{"formula": "a Si dangling bond (backed by three Si) with added O near the interface of nitrided SiO2 on Si(001)", "case": "1.4 Å into the Si from interface 1", "xc": "HSE06", "remark": "one site in one model; shallow levels aren't counted; a lower structure may be missing; the passivant also bonds to other atoms; the defect moves or rebonds away from this site", "thermodynamically stable charge state with the Fermi level at the Si valence band maximum [e]": 1, "stable charge state with the Fermi level at the conduction band minimum of Si [e]": -1}
{"formula": "near-interface Si vacancy bearing 3 H atoms in the HfSiO4/Si(001) stack", "case": "3.1 Å into the silicon from its upper (001) interface with HfSiO4 (interface 1)", "xc": "TASK", "remark": "one site in one model; shallow levels aren't counted", "thermodynamically stable charge state with the Fermi level at the Si valence band maximum [e]": 1, "stable charge state with the Fermi level at the conduction band minimum of Si [e]": -1}